DFT results

compound; symmetry; functional; result
Na3Ca2SbS6; C2/m; r2SCAN meta-GGA; calculated least direct gap with spin-orbit coupling 1.33 eV
titanium gallium aluminum germanide Ti4Ga2AlGe5; I-4m2; r2SCAN meta-GGA; "elastic constant (C11) 221 GPa; elastic constant (C12) 100 GPa; elastic constant (C13) 60.1 GPa; elastic constant (C33) 187 GPa; elastic constant (C44) 89.0 GPa; elastic constant (C66) 124 GPa"